{"formula": "CaCu₃AlSi", "sg": "P2/m", "xc": "r2SCAN", "shear modulus of elasticity [GPa]": 65, "Young's modulus of elasticity [GPa]": 162}